Computed values

formula & system & functional & mean oxygen-molybdenum bond length to the surface [Å] & mean carbon-molybdenum bond length to the surface [Å] & mean Bader charge of the largest adsorbed fragment of a molecule [e] & difference in cell dipole moment, inhibited minus uninhibited surface (positive if its positive end points outward) [e Å] \\
\hline
bare Mo(110) slab & full inhibitor layer of phenol (bound by phenol → C6H5O* + ½ H2), A = 1.54 nm², θ = 2.6 molecules nm⁻² & r²SCAN+rVV10 & 2.19 & 2.46 & -1.47 & 0.88 \\